Computed values

Formula & Space group & Method & Remark & Bulk elastic modulus [GPa] \\
\hline
MnFe2In3 & P4/mmm & r²SCAN & not the ground state; doubtful: it relaxed to a cell whose proportions differ from the given one's by over 8% & 85 \\
SrPbO2 & P-3m1 & PBEsol & - & 93 \\
TiFe2Ga & P4/mmm & rVV10 & - & 181 \\
MoW3S7Te & P3m1 & r2SCAN+D3(BJ) & - & 59 \\
Hf4Ru3Zn & P4/mmm & SevenNet-l3i5 (machine-learned potential) & - & 165 \\
Ba2SrMgTe4 & P2/m & r²SCAN & - & 35 \\
Sr2GaSiAs & P21/m & PET-OMat-S (machine-learned potential) & - & 34 \\
CdHg2ZnS4 & P1 & Stillinger-Weber (force field) & - & 68 \\
Ta2Nb2C3 & C2/m & PET-MAD-S 1.6 (machine-learned potential) & - & 224 \\
BaLaS2Br & P4/nmm & PET-MAD-S 1.6 (machine-learned potential) & - & 34 \\
HgMg3S3Te & R3m & PET-MAD-S 1.6 (machine-learned potential) & - & 51 \\
LaAuS2 & Pnnm & MACE-MPA-0 (machine-learned potential) & - & 46 \\
Co3CuAl2 & P3m1 & EAM (force field) & doubtful: it relaxed to a cell whose proportions differ from the given one's by over 8% & 89 \\
Nb5WCo4 & P4/mmm & PET-OMat-S (machine-learned potential) & doubtful: it relaxed to a cell whose proportions differ from the given one's by over 8% & 176 \\
ordered InP0.25Sb0.75 & I-42m & PET-OMAD-S (machine-learned potential) & - & 47 \\
Ag2TiSSe2 & Cmc21 & PET-OMAD-S (machine-learned potential) & - & 39 \\
Hf2SiGeO8 & Cmmm & r²SCAN & - & 256 \\
Ag3In5 & Pmmm & PET-MAD-S 1.6 (machine-learned potential) & - & 51 \\
YNi3Si2 & P6/mmm & MACE-MPA-0 (machine-learned potential) & - & 142 \\
TaNb7 & I4/mmm & PBEsol & - & 186 \\
Sc6Al2O & Fm-3m & vdW-DF2 & - & 76 \\
MnNiSn & P63/mmc & MACE-MPA-0 (machine-learned potential) & - & 109 \\
IrCo6Ni5 & Cmmm & PBEsol & - & 242 \\
FeCo2Rh & I4/mmm & PET-OMat-S (machine-learned potential) & - & 118 \\
LiRhS2 & R-3m & PBEsol & - & 73 \\
Al3Y3AgCuCd & P-6 & PET-MAD-S 1.6 (machine-learned potential) & - & 71 \\
Al5Ga3Sb4As4 & Cm & PET-MAD-S 1.6 (machine-learned potential) & - & 58 \\
ZrAgZn2 & Fm-3m & PET-OMat-S (machine-learned potential) & - & 102 \\
ordered Zr0.5Ti0.5Co & Fm-3m & EAM (force field) & - & 137 \\
Y2Si2Se7 & C2/m & PBEsol & - & 40 \\
PdNi2Sn & P4/mmm & PET-OMat-S (machine-learned potential) & - & 158 \\
FeCo2Zn & Fm-3m & BEEF-vdW & - & 163 \\